DFT results

crystal, case, method, remark, "Ga 2p chemical shift in binding energy, referenced to the average of all Ga sites in the defect-free film [eV]"
amorphous InGaZnO4 (cooled at 3 K/ps), "Ga atom (neighbours O at 1.81, 1.83, 1.86 and 1.88 Å; nearest metal In at 2.91 Å), defect-free, quenched sample 2", HSE06 ΔSCF on r2SCAN geometries, not checked against measurements; a learned potential made the glass, -0.23